| Formula | Symmetry | Case | Functional | Remark | Result |
|---|---|---|---|---|---|
| hydroxyl-free, siloxane-reconstructed α-quartz SiO2(0001) surface | - | Cl atom (bonded to Al; one of 3 alike) of intact adsorbed AlCl3, coverage = 0.70/nm2 | r²SCAN ΔSCF on r²SCAN+rVV10 geometries | its lab check passed, but had no case like this | Cl 2p3/2 binding energy (referenced to the vacuum level of the adsorbate-free surface, calibrated to one measured line) 204.50 eV |
| bilayer of GaSe-type Ga2SSe (S-Ga-Ga-Se from the bottom) on GaS sliding from AbbA BccB to AbbA CaaC stacking | - | anion positions in capital letters, lowest plane first, strained to remove the lattice mismatch | DFT (LDA) | not checked against measurements | unit cell length a 3.574 Å; change in the electrostatic potential step (top vacuum minus bottom vacuum) 41.0 mV; switchable 2D polarisation (half the magnitude of the change in vertical dipole per unit area) 0.181 pC/m; sliding barrier (out of AbbA BccB stacking) 14.58 meV per unit cell; sliding barrier per area (out of AbbA BccB stacking) 1.317 meV/Å²; sliding barrier (out of AbbA CaaC stacking) 14.24 meV per unit cell |
| amorphous mixed oxide of indium, gallium and zinc in the atomic proportions 5:1:6 | - | O atom (bonded to 1 In and 3 Zn at 1.94 to 2.14 Å), undefected host, quenched structure no. 6 | LAK on r²SCAN geometries | such values missed their lab check; a learned potential made the glass; the sign means little, as η is near 1 | C_Q(¹⁷O) 1.22 MHz |
| Mo3Al | Pm-3n, No. 223 | Au impurity, chemical-potential range limited by precipitation of the pure elements or by vacancies forming spontaneously, without other compounds as competing phases | RPBE on r²SCAN geometries | the same calculation in r2SCAN missed its lab check; this route is in doubt | equilibrium E_a for Mo-vacancy-assisted diffusion from the ground-state site, Mo-rich 6.15 eV; Al-rich equilibrium activation enthalpy of diffusion via V_Mo, with its most stable site as the zero of energy 4.83 eV |